Within r2SCAN, Al3Hf4C6 (space group P63/mmc, #194) is found to have a plasma frequency of 3.34 eV, a r.m.s. Fermi speed of 8.87 ×10⁵ m/s, a product of electrical resistivity ρ and carrier mean free path λ of 39.1 ×10⁻¹⁶ Ω m², a lowest free-carrier plasma energy of 0.45 eV, a largest principal plasma frequency of 4.08 eV and a ρ0λ along the best axis of 26.2 ×10⁻¹⁶ Ω m².

Within r2SCAN, Ca5Mg19Si12 (space group P-62m) is found to have a distance between the nearest magnesium and silicon atoms of 2.51 Å and a distance between the nearest calcium and silicon atoms of 3.29 Å.

ushkovite (MgFe2(PO4)2(OH)2·8H2O) was studied in r2SCAN+U, where its magnetic moment per atom equals 0.00 μB/atom.

Within r2SCAN, Zn2Hf3Mg2 (space group Cmmm, #65) is found to have a Bader partial charge averaged over Mg sites of 1.05 e, a Bader partial charge averaged over Hf sites of 0.35 e and a Bader partial charge averaged over Zn sites of -1.58 e.

KAsF6 (space group R-3, #148) was studied in r2SCAN, where its elastic modulus c11 equals 39.7 GPa, its elastic modulus c12 equals 13.4 GPa, its elastic modulus c13 equals 9.5 GPa, its elastic modulus c33 equals 44.5 GPa, its elastic modulus c44 equals 8.7 GPa and its elastic modulus c14 equals 3.1 GPa.

SnAuU (space group P63/mmc, #194) was studied in r2SCAN, where its worst-axis resistivity scaling figure of merit ρ0 × λ equals 55.2 ×10⁻¹⁶ Ω m².

ZnPd5Nb (space group P4/mmm, #123) was studied in r2SCAN, where its CIELAB lightness L* equals 83, its a* value equals 2, its CIELAB b* (+ yellow, − blue) equals -1 and its C* value in CIELAB color space equals 2.

HgBeTe2 (space group I-42d) was studied in HSE06, where its computed band gap equals 1.91 eV.

Within r2SCAN, AuPt2Fe (space group P4/mmm, #123) is found to have a bulk modulus B of 201 GPa.

Within r2SCAN, Cu2TiGa (space group F-43m) is found to have an ε1 at 633 nm of 3.4 and an imaginary dielectric function ε2(633 nm) of 12.

CrInPbCl6 (space group P312, #149) was studied in r2SCAN+U+rVV10, where its electric field gradient Vzz at Pb equals 10.8 ×10²¹ V/m², its asymmetry parameter of the electric field gradient at Pb equals 0.01, its electric field gradient Vzz at In equals -0.49 ×10²¹ V/m², its asymmetry parameter of the electric field gradient at In equals 0.01, its modulus of the indium nuclear quadrupole coupling e²Qq/h equals 9.15 MHz and its highest NQR transition frequency for In equals 1.52 MHz.

Within r2SCAN, the 193Ir Mössbauer spectrum of InIr2NiB (space group P4/mmm, #123) is found to have an iridium isomer shift referenced to metallic iridium of -1.08 mm/s.